Simulation summary

When the gas-phase electron-impact dissociative ionization MoOS + e⁻ → S⁺ + MoO + 2e⁻ is calculated with PBE0-D3(BJ)//ωB97X-D3(BJ) (remark: not checked against measurements), the thermochemical threshold energy at 0 K is 15.08 eV.
When the gas-phase dissociative ionization e⁻ + AlH(NMe2)2 → AlH(NMe2)⁺ + NMe2 + 2 e⁻ is calculated with CCSD(T)//ωB97X-D3(BJ) (remark: not checked against measurements), the thermochemical threshold energy at 0 K is 10.62 eV.
We ran ωB97M-V//ωB97X-D3(BJ) on the gas-phase dissociative ionization e⁻ + TiCpF → TiF + Cp⁺ + 2 e⁻ (remark: not checked against measurements; unsure, as CCSD(T) disagrees) and found that its thermochemical threshold energy at 0 K is 12.71 eV.
When the gas-phase dissociative electron attachment e⁻ + BHMeCl → BMeCl + H⁻ is calculated with r2SCAN-D4//ωB97X-D3(BJ) (remark: not checked against measurements), the thermochemical threshold energy at 0 K is 3.52 eV.
When the gas-phase ion-pair formation e⁻ + PhPO3H2 → Ph⁺ + PO(OH)2⁻ + e⁻ (parent molecule: phenylphosphonic acid) is calculated with r2SCAN-D4//ωB97X-D3(BJ) (remark: not checked against measurements), the thermochemical threshold energy at 0 K is 10.10 eV.
We ran ωB97M-V//ωB97X-D3(BJ) on the gas-phase dissociative ionization e⁻ + YCp2 → YCp + Cp⁺ + 2 e⁻ (remark: not checked against measurements; a ground state's spin is unsure) and found that its thermochemical threshold energy at 0 K is 12.42 eV.
When the gas-phase ion-pair formation e⁻ + TiCl → Ti⁺ + Cl⁻ + e⁻ is calculated with B2GP-PLYP-D3(BJ)//ωB97X-D3(BJ) (remark: not checked against measurements), the thermochemical threshold energy at 0 K is 7.58 eV.
We ran PBE0-D3(BJ)//ωB97X-D3(BJ) on the reaction SiHF$_2$(g) + e⁻ → SiHF⁻(g) + F(g) (remark: not checked against measurements) and found that its thermochemical threshold energy at 0 K is 4.35 eV.
We ran ωB97M-V//ωB97X-D3(BJ) on the RuI$_2$ + O⁻ channel of DEA to gaseous RuOI$_2$ (remark: not checked against measurements; unsure, as CCSD(T) disagrees; a ground state's spin is unsure) and found that its thermochemical threshold energy at 0 K is 2.71 eV.
We ran B2GP-PLYP-D3(BJ)//ωB97X-D3(BJ) on the gas-phase ion-pair formation e⁻ + MnCp(NH2) → Mn(NH2)⁺ + Cp⁻ + e⁻ (remark: not checked against measurements) and found that its thermochemical threshold energy at 0 K is 8.64 eV.
We ran PBE0-D3(BJ)//ωB97X-D3(BJ) on the gas-phase ion-pair formation e⁻ + SiF3(NiPr2) → SiF2(NiPr2)⁺ + F⁻ + e⁻ (remark: not checked against measurements) and found that its thermochemical threshold energy at 0 K is 10.23 eV.
When the gas-phase ion-pair formation e⁻ + BH(NMe2)2 → B(NMe2)2⁺ + H⁻ + e⁻ is calculated with ωB97M-V//ωB97X-D3(BJ) (remark: not checked against measurements), the thermochemical threshold energy at 0 K is 8.62 eV.
When the production of NO⁻ plus Fe(CO) by dissociative attachment of a free electron to vapor-phase Fe(CO)(NO) is calculated with PBE0-D3(BJ)//ωB97X-D3(BJ) (remark: not checked against measurements; the double hybrid and the other functionals disagree; a ground state's spin is unsure), the thermochemical threshold energy at 0 K is 2.11 eV.
We ran B2GP-PLYP-D3(BJ)//ωB97X-D3(BJ) on the gas-phase ion-pair dissociation e⁻ + SbCl$_3$(PH$_3$) → SbCl$_2$(PH$_3$)⁺ + Cl⁻ + e⁻ (remark: not checked against measurements) and found that its thermochemical threshold energy at 0 K is 6.56 eV.
When the gas-phase ion-pair dissociation e⁻ + OsO$_3$F → OsO$_3$⁺ + F⁻ + e⁻ is calculated with CCSD(T)//ωB97X-D3(BJ) (remark: not checked against measurements; some of this molecule's thresholds have a large triples correction), the thermochemical threshold energy at 0 K is 10.31 eV.
When the gas-phase dissociative electron attachment e⁻ + GeMeI2 → GeI2⁻ + CH3 is calculated with B2GP-PLYP-D3(BJ)//ωB97X-D3(BJ) (remark: not checked against measurements), the thermochemical threshold energy at 0 K is -0.43 eV.
When Cl-atom loss on electron ionization of gaseous TiCl$_3$(NH$_2$) (products: TiCl$_2$(NH$_2$)⁺ + Cl + 2 e⁻) is calculated with ωB97M-V//ωB97X-D3(BJ) (remark: not checked against measurements), the thermochemical threshold energy at 0 K is 12.06 eV.
When the gas-phase ion-pair formation e⁻ + SeMe(SMe) → Se(SMe)⁻ + CH3⁺ + e⁻ is calculated with PBE0-D3(BJ)//ωB97X-D3(BJ) (remark: not checked against measurements), the thermochemical threshold energy at 0 K is 10.51 eV.
When the gas-phase dissociative electron attachment e⁻ + SnCl3(OMe) → SnCl3 + OCH3⁻ is calculated with PBE0-D3(BJ)//ωB97X-D3(BJ) (remark: not checked against measurements), the thermochemical threshold energy at 0 K is 1.44 eV.
We ran CCSD(T)//ωB97X-D3(BJ) on the gas-phase dissociative electron attachment e⁻ + iPrNH2 → CH3CH(CH2)NH2 + H⁻ (parent molecule: isopropylamine) (remark: not checked against measurements) and found that its thermochemical threshold energy at 0 K is 3.61 eV.
We ran CCSD(T)//ωB97X-D3(BJ) on the gas-phase dissociative electron attachment e⁻ + MoO2H2 → Mo(O)H2⁻ + O (remark: not checked against measurements; some of this molecule's thresholds have a large triples correction; a ground state's spin is unsure; spin-contaminated) and found that its thermochemical threshold energy at 0 K is 5.28 eV.
We ran ωB97M-V//ωB97X-D3(BJ) on the gas-phase dissociative electron attachment e⁻ + TeH(SH) → Te(SH)⁻ + H (remark: not checked against measurements) and found that its thermochemical threshold energy at 0 K is 0.55 eV.
When the gas-phase dissociative ionization e⁻ + Ru(EtCp)Me(CO) → Ru(EtCp)Me + CO⁺ + 2 e⁻ is calculated with B2GP-PLYP-D3(BJ)//ωB97X-D3(BJ) (remark: not checked against measurements), the thermochemical threshold energy at 0 K is 16.16 eV.
We ran PBE0-D3(BJ)//ωB97X-D3(BJ) on the gas-phase dissociative ionization e⁻ + c-C4H7F → C4H7⁺ (SMILES [CH]1CCC1) + F + 2 e⁻ (parent molecule: fluorocyclobutane) and found that its thermochemical threshold energy at 0 K is 11.80 eV.
We ran PBE0-D3(BJ)//ωB97X-D3(BJ) on the gas-phase dissociative ionization e⁻ + 1-C4H8 → allyl⁺ + CH3 + 2 e⁻ (parent molecule: 1-butene, allyl: allyl radical) and found that its thermochemical threshold energy at 0 K is 11.23 eV.
When the gas-phase dissociative electron attachment e⁻ + MePO3H2 → CH3P(O)OH⁻ + OH (parent molecule: methylphosphonic acid) is calculated with PBE0-D3(BJ)//ωB97X-D3(BJ) (remark: not checked against measurements), the thermochemical threshold energy at 0 K is 3.28 eV.
We ran B2GP-PLYP-D3(BJ)//ωB97X-D3(BJ) on the gas-phase dissociative electron attachment e⁻ + RhMe(CO)3 → RhMe(CO)2⁻ + CO (remark: not checked against measurements) and found that its thermochemical threshold energy at 0 K is 0.05 eV.
We ran PBE0-D3(BJ)//ωB97X-D3(BJ) on the gas-phase dissociative electron attachment e⁻ + CHFClI → CFClI + H⁻ (remark: not checked against measurements) and found that its thermochemical threshold energy at 0 K is 3.29 eV.
When the gas-phase dissociative ionization e⁻ + MoCl(NCMe)2 → MoCl(NCMe)⁺ + MeCN + 2 e⁻ (NCMe: acetonitrile) is calculated with PBE0-D3(BJ)//ωB97X-D3(BJ) (remark: not checked against measurements), the thermochemical threshold energy at 0 K is 7.15 eV.
When dissociative ionization of gaseous SbH$_2$(NCO) by electron impact to give SbH$_2$ + NCO⁺ + 2 e⁻ is calculated with PBE0-D3(BJ)//ωB97X-D3(BJ) (remark: not checked against measurements), the thermochemical threshold energy at 0 K is 14.87 eV.
We ran CCSD(T)//ωB97X-D3(BJ) on the reaction Ir(C$_2$H$_4$)$_2$(g) + e⁻ → Ir(C$_2$H$_4$)⁺(g) + C$_2$H$_4$(g) + 2e⁻ (remark: not checked against measurements) and found that its thermochemical threshold energy at 0 K is 9.83 eV.
We ran CCSD(T)//ωB97X-D3(BJ) on the gas-phase dissociative ionization e⁻ + InMe(OSiH3) → In(OSiH3)⁺ + CH3 + 2 e⁻ (remark: not checked against measurements) and found that its thermochemical threshold energy at 0 K is 9.86 eV.